Computed values

r²SCAN+rVV10//rev-vdW-DF2 predicts that the reaction cyclo[C(C(CH2)2)CH(O)CHC(C)CHCH]* → cyclo[C(C(CH)(CH2))CH(O)CHC(C)CHCH]* + H* on Ru(0001) (remark: the same calculation in rev-vdW-DF2 missed its lab check) has a reaction barrier measured from the adsorbed reactant of 0.97 eV.